Simulation summary

wurtzite cadmium(II) selenide, point defect Ge_Se
functional: r²SCAN+rVV10
germanium Bader net charge at a total defect charge of +4: 0.79 e
germanium Bader net charge at a total defect charge of +2: 0.38 e
germanium Bader net charge at a total defect charge of 0: -0.31 e

gaseous LaMe2(OH), name: hydroxodimethyllanthanum
functional: ωB97M-V//ωB97X-D3(BJ)
remark: not checked against measurements
vertical ionisation energy (VIE): 8.07 eV
adiabatic ionization potential: 7.15 eV
E(neutral) − E(anion) with both at the neutral equilibrium geometry: 0.42 eV
adiabatic EA: 0.48 eV
negative-ion vertical detachment energy: 0.55 eV

bilayer of H-MoSTe (S-Mo-Te from the bottom) on WSe2 sliding from AbA BaB to AbA CbC stacking, stacking order: bottom → top, anions: uppercase, in-plane lattices: strained to match
functional: optB86b-vdW
remark: not checked against measurements
lattice constant: 3.317 Å
change in the electrostatic potential offset (upper vacuum plateau minus lower): -49.6 mV
2D ferroelectric polarization (half the magnitude of the out-of-plane dipole change per area on switching): 0.220 pC/m

elemental silicon, nearest-neighbor S_Si–C_Si pair, charge +1, spin 1/2, about C3v symmetry, nucleus: Si with 4 Si at 2.35 to 2.36 Å, 4.01 Å from the atom with the most spin, mean of 3 alike
functional: PBEsol on HSE06 geometries
remark: sensitive to the k-mesh; the isotropic part lacks core polarization
Fermi-contact hyperfine coupling a for silicon-29: 1.77 MHz
²⁹Si anisotropic HFCC A_aniso (A∥ = A_iso + 2A_aniso): -0.89 MHz

a-HfO2 with a surface OH coverage of 6.7 per nm², reaction GeH4 → GeH3* + H*, surface cell area 1.19 nm², p = 10 Pa
functional: transition-state theory on ωB97M-V//r²SCAN+rVV10
remark: r2SCAN+rVV10 missed its lab check on sticking probabilities; one patch of a glass that a learned potential made; with estimated vibrations
log k (base 10, k in s⁻¹) for the surface reaction from the adsorbed state at 250 °C: -3.1

H_i near the pseudomorphic Si0.75Ge0.25/Si(001) interface, 4.1 Å on the Si side of interface 1, coordinated by 2 Si at charge +1 and by 1 Si at charge -1
functional: HISS
remark: one site in one model; a metastable level in HSE06; its depth differs with its charge; the same calculation in HSE06 missed its lab check
trap energy E_T − E_V for the +1/0 transition, with respect to the Si0.75Ge0.25 valence band: 0.90 eV

the aqueous oxidation of the Ge-Ge bond of Ge(GeH3)3-GeH3 (a cluster model of germanium) by peracetic acid, 3 further explicit waters, etchant at 1 mol/L, one-step oxidation
functional: B3LYP-D4/C-PCM
remark: this method missed its lab check; B3LYP-D4 and ωB97M-V disagree, so the saddle may be misplaced; ωB97M-V's barriers for Ge and SiGe are far above those from measured etch rates
free energy rise between the two structures that determine the ωB97M-V barrier (25 °C): 119.8 kJ/mol

4H-SiC in P63mc, Ti on Si's site next to a vacancy of C, 4H polytype, charge -1, spin 1/2, on the hexagonal site of C and the quasi-cubic site of Si, about Cs symmetry
functional: r²SCAN on HSE06 geometries
total spin population on the C atoms: 0.27 electrons
total spin population on the Si atoms: 0.43 electrons
total spin population on the Ti atoms: 0.30 electrons